We ran scalar-relativistic LDA on an isolated system of one neutral chlorine atom and one neutral tellurium atom (lowest-lying state found, central collision (b = 0), energy in the centre-of-mass frame) (remark: not checked against measurements) and found that its classical turning point at 1 eV is 1.791 angstrom, its classical turning point at 3 eV is 1.726 angstrom, its classical turning point at 10 eV is 1.586 angstrom, its classical turning point at 30 eV is 1.386 angstrom, its classical turning point at 100 eV is 1.106 angstrom and its classical turning point at 300 eV is 0.833 angstrom.
When an isolated system of one neutral sodium atom and one neutral antimony atom (lowest-lying state found, central collision (b = 0), energy in the centre-of-mass frame) is calculated with scalar-relativistic LDA (remark: not checked against measurements), the classical turning point at 1 eV is 2.055 angstrom, the classical turning point at 3 eV is 1.878 angstrom, the classical turning point at 10 eV is 1.565 angstrom, the classical turning point at 30 eV is 1.268 angstrom, the classical turning point at 100 eV is 0.990 angstrom and the classical turning point at 300 eV is 0.752 angstrom.
When an isolated pair of neutral Ru and Pt atoms (lowest electronic state found, head-on collision, by centre-of-mass energy) is calculated with scalar-relativistic LDA (remark: not checked against measurements), the classical turning point at 300 eV is 0.960 angstrom, the classical turning point at 1000 eV is 0.732 angstrom and the classical turning point at 3000 eV is 0.538 angstrom.
When an isolated system of one neutral carbon atom and one neutral zinc atom (lowest-lying state found, central collision (b = 0), energy in the centre-of-mass frame) is calculated with scalar-relativistic r2SCAN (remark: not checked against measurements), the classical turning point at 1 eV is 1.474 angstrom, the classical turning point at 3 eV is 1.374 angstrom, the classical turning point at 10 eV is 1.194 angstrom, the classical turning point at 30 eV is 0.976 angstrom, the classical turning point at 100 eV is 0.725 angstrom and the classical turning point at 300 eV is 0.535 angstrom.
We ran scalar-relativistic MP2 on an isolated system of one neutral sulfur atom and one neutral iodine atom (lowest-lying state found, central collision (b = 0), energy in the centre-of-mass frame) (remark: not checked against measurements) and found that its classical turning point at 1 eV is 1.852 angstrom, its classical turning point at 3 eV is 1.772 angstrom, its classical turning point at 10 eV is 1.614 angstrom, its classical turning point at 30 eV is 1.403 angstrom, its classical turning point at 100 eV is 1.113 angstrom and its classical turning point at 300 eV is 0.834 angstrom.
We ran scalar-relativistic ωB97M-V on an isolated pair of neutral N and La atoms (lowest electronic state found, head-on collision, by centre-of-mass energy) (remark: not checked against measurements) and found that its classical turning point at 1000 eV is 0.4588 angstrom and its classical turning point at 3000 eV is 0.2968 angstrom.
When an isolated system of one neutral fluorine atom and one neutral iridium atom (lowest-lying state found, central collision (b = 0), energy in the centre-of-mass frame) is calculated with scalar-relativistic CCSD(T) (remark: not checked against measurements), the classical turning point at 1000 eV is 0.503 angstrom and the classical turning point at 3000 eV is 0.3432 angstrom.
We ran scalar-relativistic PBE0 on an isolated system of one neutral xenon atom and one neutral hafnium atom (lowest-lying state found, central collision (b = 0), energy in the centre-of-mass frame) (remark: not checked against measurements; lacks spin-orbit coupling, which matters here) and found that its classical turning point at 1 eV is 2.580 angstrom, its classical turning point at 3 eV is 2.272 angstrom, its classical turning point at 10 eV is 1.936 angstrom, its classical turning point at 30 eV is 1.623 angstrom and its classical turning point at 100 eV is 1.289 angstrom.
We ran scalar-relativistic Hartree-Fock on an isolated pair of neutral Zn and Br atoms (lowest electronic state found, head-on collision, by centre-of-mass energy) (remark: not checked against measurements) and found that its classical turning point at 1000 eV is 0.588 angstrom and its classical turning point at 3000 eV is 0.4092 angstrom.
We ran scalar-relativistic r2SCAN on an isolated system of one neutral ruthenium atom and one neutral osmium atom (lowest-lying state found, central collision (b = 0), energy in the centre-of-mass frame) (remark: not checked against measurements; lacks spin-orbit coupling, which matters here) and found that its classical turning point at 1 eV is 1.698 angstrom, its classical turning point at 3 eV is 1.646 angstrom, its classical turning point at 10 eV is 1.532 angstrom, its classical turning point at 30 eV is 1.375 angstrom and its classical turning point at 100 eV is 1.163 angstrom.
We ran scalar-relativistic PBE0 on an isolated pair of neutral Ga and Lu atoms (lowest electronic state found, head-on collision, by centre-of-mass energy) (remark: not checked against measurements) and found that its classical turning point at 1 eV is 2.064 angstrom, its classical turning point at 3 eV is 1.926 angstrom, its classical turning point at 10 eV is 1.667 angstrom, its classical turning point at 30 eV is 1.394 angstrom, its classical turning point at 100 eV is 1.112 angstrom and its classical turning point at 300 eV is 0.874 angstrom.
When an isolated system of one neutral carbon atom and one neutral silicon atom (lowest-lying state found, central collision (b = 0), energy in the centre-of-mass frame) is calculated with scalar-relativistic LDA (remark: not checked against measurements), the classical turning point at 1 eV is 1.245 angstrom, the classical turning point at 3 eV is 1.200 angstrom, the classical turning point at 10 eV is 1.092 angstrom, the classical turning point at 30 eV is 0.919 angstrom, the classical turning point at 100 eV is 0.662 angstrom and the classical turning point at 300 eV is 0.4626 angstrom.